First-principles data

| Compound | System | Method | Remark | Σq_Bader (gas-derived atoms, products adsorbed) [e] |
|---|---|---|---|---|
| β-Si₃N₄(0001) (OH: 6.0 nm⁻², NH: 6.0 nm⁻²) | etch step (*N)2SiF2 + HF(g) → (*N)SiF3 + *NH (HF breaking the Si-N back bond; once the site has reacted with 1 HF; the site also has a dative bond to *NH2), 1.50 nm² cell | r2SCAN+rVV10 | the surface is metastable, as it has a lower form; charges from the smooth valence density | -0.38 |